PBEsol run on PtPbBiO6 (space group #149) finished: density of states within about 0.2 eV of the Fermi level = 0.360 states/eV per atom, shear modulus (Hill average) = 42.87 GPa, Young's modulus (Hill average) = 110.0 GPa, elastic constant C11 = 196.7 GPa, elastic constant C12 = 96.84 GPa, elastic constant C13 = 56.06 GPa